Ti6RhBi2 (space group P-62m)
functional: DFT (r2SCAN)
average QTAIM atomic volume of Ti: 13.4 Å^3
average QTAIM atomic volume of Rh: 26.8 Å^3
average QTAIM atomic volume of Bi: 31.5 Å^3

Sc2ZrCu (space group P4/mmm)
functional: DFT (r2SCAN)
average QTAIM atomic volume of Sc: 13.3 Å^3
average QTAIM atomic volume of Zr: 31.2 Å^3
average QTAIM atomic volume of Cu: 23.9 Å^3

Bi2PdO4 (space group P4/ncc)
functional: DFT (r2SCAN)
average QTAIM atomic volume of Bi: 21.7 Å^3
average QTAIM atomic volume of Pd: 14.9 Å^3
average QTAIM atomic volume of O: 13.2 Å^3

Na3Sc3SnSe8 (space group R-3m)
functional: r2SCAN+rVV10
average QTAIM atomic volume of Na: 9.3 Å^3
average QTAIM atomic volume of Sc: 10.7 Å^3
average QTAIM atomic volume of Sn: 16.7 Å^3
average QTAIM atomic volume of Se: 35.5 Å^3